DFT results

C2H4(ads) on θ-CuAl2(001) (Al-term., 10.9 N/nm² preadsorbed), periodic surface cell of 1.46 square nanometres by r2SCAN+rVV10//rev-vdW-DF2 (remark: the same calculation in rev-vdW-DF2 missed its lab check on clean surfaces; the surface itself rearranges; may include a further rebuilding of the surface) → ΔE_ads (negative for stable adsorption) -0.27 eV, coverage-induced change in adsorption energy from the clean surface (positive if weaker) 1.17 eV
isolated slab with 5 metal-atom layers built from bulk antipolar Pbca ZrO2 in the (100) orientation, indices in the a, b, c = 10.1, 5.3, 5.1 Å setting, adsorbate-free by r2SCAN+rVV10 (remark: not checked against measurements; it may have no barrier to the lower form; only metastable) → avg. cation Bader charge, cation layer no. 1 from higher-vacuum-level surface 2.58 e, avg. cation Bader charge, cation layer no. 2 from higher-vacuum-level surface 2.67 e, avg. cation Bader charge, cation layer no. 3 from higher-vacuum-level surface 2.67 e, avg. cation Bader charge, cation layer no. 4 from higher-vacuum-level surface 2.67 e, avg. cation Bader charge, cation layer no. 5 from higher-vacuum-level surface 2.60 e
the reaction CNH* → CN* + H* on Si-terminated TaSi2(10-12) by r2SCAN+rVV10//rev-vdW-DF2 (remark: the same calculation in rev-vdW-DF2 missed its lab check; the surface itself rearranges; the barrier may be far too high, as the path may not begin at the reactant's lowest pose) → activation barrier relative to the adsorbed reactant 1.40 eV
HCOOH* dissociation to HCOO* and H* on the Rh(111) surface at a Cp precoverage of 1.9 nm⁻², periodic surface cell of 1.57 square nanometres by r2SCAN+rVV10//rev-vdW-DF2 (remark: the same calculation in rev-vdW-DF2 missed its lab check on clean surfaces' barriers; an adsorbed state may be short-lived; the slab's lower magnetic state isn't used) → activation barrier relative to the adsorbed reactant 0.20 eV
InAs (F-43m) at 6.25% Tl occupancy of the In site (1.1×10²¹ Tl atoms per cm³), periodic doping, neutral charge state, lattice vectors held at pristine r2SCAN+rVV10 values, SOC off by DFT-r2SCAN (remark: not checked against measurements) → VBM energy of the doped crystal relative to the pristine VBM, after alignment at the host cores 0.027 eV, spectral weight retained by the valence band edge 99 %, proportion of the VBM wavefunction residing on Tl 1.9 %, change in CBM energy due to doping, with the host atom cores as reference -0.072 eV, conduction-band-edge spectral weight after doping 99 %, Tl-projected weight of the conduction-band edge 4.1 %
cubic yttria, vacancy–vacancy defect pair (V(O)–V(O)), charge +1, spin 1/2, about C2 symmetry, nucleus: Y with 4 O at 2.23 to 2.24 Å, with the most spin by DD-PBE0 on HSE06 geometries → Voronoi spin population of the atom 0.180 electrons
SiH2F* dissociation to SiH2* + F* at the (321) surface of molybdenum by harmonic transition-state theory on RPBE//rev-vdW-DF2 → base-10 logarithm of the forward reaction rate constant in s⁻¹ at 200 °C 5.6, base-10 logarithm of the forward reaction rate constant in s⁻¹ at 300 °C 7.0, base-10 logarithm of the forward reaction rate constant in s⁻¹ at 400 °C 7.9, log10 of the backward rate constant in site⁻¹ s⁻¹ at 300 °C and unit coverages 3.4
HZO in No. 2, substitutional lead on the zirconium site (Pb(Zr)), atomically ordered alloy by r2SCAN with HSE06 band edges (remark: such peaks were too low in GaN) → emission maximum assuming radiative hole capture by a center of charge -2 2.12 eV